Calculated properties

With r2SCAN+D4, we obtain for a neutral Cu interstitial (Cu_i) in GaAl3PAs3 in P3m1 (32 atoms per supercell, pure elements as reference) a defect formation energy of 2.10 eV.
Calculations on a neutral Ta monovacancy (V_Ta) in TaWMo2N4 in P-3m1 (32 atoms per supercell, pure elements as reference) with rMS-RPBEl (remark: doubtful: it includes the strain energy of another functional's geometry) yield a defect formation energy of 0.54 eV.
With HSE06 hybrid DFT, we obtain for neutral antisite Se on the Ni sublattice (Se_Ni) (6-fold site) in PdNi5Se8 in I-4m2 (28 atoms per supercell, pure elements as reference) (remark: doubtful: it includes the strain energy of another functional's geometry) a defect formation energy of 2.65 eV.
Calculations on a neutral Si monovacancy (V_Si) (5-fold site) in CaNiSi3 in I4mm (25 atoms per supercell, pure elements as reference) with MS-B86bl (remark: doubtful: it includes the strain energy of another functional's geometry) yield a defect formation energy of 1.13 eV.
Calculations on neutral antisite Se on the Te sublattice (Se_Te) in Hf3S3Se2Te in P3m1 (36 atoms per supercell, pure elements as reference) with mBEEF (remark: doubtful: it includes the strain energy of another functional's geometry) yield a defect formation energy of -0.87 eV.
Calculations on a neutral He interstitial (He_i) in X2-Sc2SiO5 (32 atoms per supercell, pure elements as reference) with r2SCAN meta-GGA yield a defect formation energy of 0.72 eV.
With BEEF-vdW, we obtain for a neutral native Ga interstitial (Ga_i) in Ti3GaC in Cmmm (30 atoms per supercell, pure elements as reference) (remark: doubtful: it includes the strain energy of another functional's geometry) a defect formation energy of 1.61 eV.
Calculations on a neutral Sr monovacancy (V_Sr) (next to 6 Cu, 1 Ga and 6 Sr) in Sr4Cu3Ga in Pmm2 (32 atoms per supercell, pure elements as reference) with vdW-DF2 (remark: doubtful: it includes the strain energy of another functional's geometry) yield a defect formation energy of 1.63 eV.
With HSE06 hybrid DFT, we obtain for a neutral Se monovacancy (V_Se) (next to 3 Hg and 1 Zn) in HgZnSe2 in Pmn21 (32 atoms per supercell, pure elements as reference) (remark: doubtful: it includes the strain energy of another functional's geometry) a defect formation energy of 1.70 eV.
Calculations on neutral antisite Ag on the Sc sublattice (Ag_Sc) (8-fold site) in Sc4PdAg3 in P4/mmm (32 atoms per supercell, pure elements as reference) with r2SCAN meta-GGA yield a defect formation energy of 0.78 eV.
With r2SCAN meta-GGA, we obtain for a neutral B monovacancy (V_B) (site 2 of 2) in InAl3B2P6 in P1 (24 atoms per supercell, pure elements as reference) a defect formation energy of 1.10 eV.
With optB86b-vdW, we obtain for a neutral native Si interstitial (Si_i) in Ge7Si5 in Pm (Ge-rich case, periodic cell with 24 atoms) (remark: doubtful: it includes the strain energy of another functional's geometry) a defect formation energy of 3.65 eV.
With BEEF-vdW, we obtain for a neutral B interstitial in Hf5Sn3 in P63/mcm (32-atom cell, Hf-rich) a defect formation energy of -2.19 eV.
With HSE06 hybrid DFT, we obtain for a neutral Zn vacancy in ScZnGa5 in P4/mmm (28-atom cell, from the pure elements) (remark: doubtful: it includes the strain energy of another functional's geometry) a defect formation energy of -0.65 eV.
Calculations on a neutral Al-on-Hf antisite in HfAlC2 in P4/mmm (32-atom cell, from the pure elements) with DFT (PBEsol) yield a defect formation energy of 2.67 eV.
Calculations on a neutral Se-on-Te antisite (site 2 of 2) in Pb7S2Se2Te3 in P-1 (28-atom cell, from the pure elements) with HSE06 hybrid DFT (remark: doubtful: it includes the strain energy of another functional's geometry) yield a defect formation energy of -0.27 eV.
Calculations on a neutral native Mo interstitial (Mo_i) in Mo6SnSe8 in R-3 (30 atoms per supercell, pure elements as reference) with r2SCAN meta-GGA yield a defect formation energy of 1.17 eV.
Calculations on a neutral Sn monovacancy (V_Sn) (6-fold site) in Pt3Sn4 in R-3m (Sn-rich case, periodic cell with 28 atoms) with DFT (PBEsol) yield a defect formation energy of 2.58 eV.
With r2SCAN meta-GGA, we obtain for neutral antisite Rh on the Cu sublattice (Rh_Cu) in RhPdCuIn in F-43m (32 atoms per supercell, pure elements as reference) (remark: doubtful) a defect formation energy of 1.07 eV.
With vdW-DF2, we obtain for neutral antisite W on the Ti sublattice (W_Ti) (site 1 of 2) in WTi3O8 in P2/m (24 atoms per supercell, pure elements as reference) (remark: doubtful: it includes the strain energy of another functional's geometry) a defect formation energy of 3.63 eV.
Calculations on neutral antisite Zn on the Zr sublattice (Zn_Zr) in ScZrZn2 in P4/mmm (32 atoms per supercell, pure elements as reference) with r2SCAN meta-GGA yield a defect formation energy of 0.66 eV.
With MACE-MPA-0 (machine-learned potential), we obtain for a neutral Al monovacancy (V_Al) (next to 3 P and 1 Sb) in Ga4Al2P3Sb3 in P3m1 (36 atoms per supercell, pure elements as reference) a defect formation energy of 2.29 eV.
Calculations on a neutral Rh vacancy in Sr2Rh2GeSi in P4mm (24-atom cell, from the pure elements) with r2SCAN meta-GGA yield a defect formation energy of 2.65 eV.
With DFT-LDA, we obtain for a neutral He interstitial (He_i) in LaCoPoO6 in P312 (27 atoms per supercell, pure elements as reference) (remark: doubtful: it includes the strain energy of another functional's geometry) a defect formation energy of 0.44 eV.